DFT results

formula & case & theory & remark & result \\
\hline
ionization equilibrium [Co(C$_2$H$_3$O$_2$)(H$_2$O)$_5$]⁺ ⇌ H⁺ + [Co(C$_2$H$_3$O$_2$)(OH)(H$_2$O)$_4$] in aqueous media & ligand, in any protonation state: acetate & ωB97M-V/SMD//B3LYP-D4 with 12 explicit outer waters & this method missed its lab check; the method's mean absolute error on like measurements is 1.6 log units & pKa value at 25 °C 8.9; standard molar Gibbs energy of reaction at 25 °C 51.0 kJ/mol \\
acid–base equilibrium [Ir(OH)(H$_2$O)$_5$]²⁺ ⇌ H⁺ + [Ir(OH)$_2$(H$_2$O)$_4$]⁺ in aqueous medium & - & LC-ωPBE-D3(BJ)/SMD//B3LYP-D4 with no outer waters and a literature proton hydration energy & the same calculation in ωB97M-V/SMD missed its lab check; the method's mean absolute error on like measurements is 4.1 log units & pKa value at 25 °C 3.4 \\
loss of H⁺ from the CH$_4$N$_5$⁺ cation to give neutral CH$_3$N$_5$ in water & ligand, in any protonation state: 5-aminotetrazolate & ωB97M-V/C-PCM//B3LYP-D4 with no outer waters and a literature proton hydration energy & the same calculation in ωB97M-V/SMD missed its lab check & pKa value at 25 °C -4.0 \\
aqueous equilibrium C4H15N3²⁺ ⇌ C4H14N3⁺ + H⁺ & ligand, in any protonation state: diethylenetriamine & r2SCAN-D4/SMD//B3LYP-D4 with no outer waters and a literature proton hydration energy & the same calculation in ωB97M-V/SMD missed its lab check; the method's mean absolute error on like measurements is 3.4 log units & pKa value at 25 °C 7.8 \\